Calculated properties

hexagonal NiSe [P63/mmc], (10-10) slab, 9.4 Å slab; PW91; surface formation energy 0.6 J/m^2
beta-Ge3N4 [P63/m], (0001) surface, 7.7 Å film; PBEsol; surface formation energy 2.2 J/m^2
trigonal Te [P3221], (10-11) surface, 11.6 Å film; revPBE (remark: doubtful: it includes the strain energy of another functional's geometry); surface formation energy 0.1 J/m^2
hexagonal PbS [P63mc], (10-10) slab, 14.2 Å slab; LDA (remark: doubtful: it includes the strain energy of another functional's geometry); surface formation energy 0.5 J/m^2
ε-Lu2S3, (0001) slab, 12.0 Å slab; LDA (remark: doubtful: it includes the strain energy of another functional's geometry); surface formation energy 0.4 J/m^2
zinc-blende AlN, (110) slab, 9.3 Å slab; PBE+D3(BJ) (remark: doubtful: it includes the strain energy of another functional's geometry); surface formation energy 2.7 J/m^2
tetragonal PtNi2 [I4/mmm], (110) slab, 5.6 Å slab; EAM (force field); surface formation energy 2.4 J/m^2
trigonal ZnGeN2 [P3m1], (11-20) slab, 6.4 Å slab; SevenNet-l3i5 (machine-learned potential); surface formation energy 1.1 J/m^2
hcp Cu, (10-10) slab, 13.1 Å slab; EAM (force field); surface formation energy 1.3 J/m^2 [lab value: Cu (Fm-3m): mean surface energy = 1.65 J/m² (solid-vapor)]
tetragonal Na3AsS4 [P-421c], (001) slab, 10.8 Å slab; rev-vdW-DF2 (remark: doubtful: it includes the strain energy of another functional's geometry); surface formation energy 0.4 J/m^2
MnP-type PtSi, (001) slab, 14.9 Å slab; WC (remark: doubtful: it includes the strain energy of another functional's geometry); surface formation energy 1.8 J/m^2
hexagonal AgCl [P63mc], (10-10) slab, 7.3 Å slab; rSCAN (remark: doubtful: it includes the strain energy of another functional's geometry); surface formation energy 0.1 J/m^2